Calculated properties

phosphorus at the Σ13 (510) symmetric tilt boundary about the [001] axis in fcc copper, GB solute coverage = 1.02 atoms nm⁻² by RPBE (remark: the same calculation in r2SCAN missed its lab check) -> lowest segregation energy E$_{seg}$,min with respect to the most stable solute site in bulk Cu (negative if bound) -0.69 eV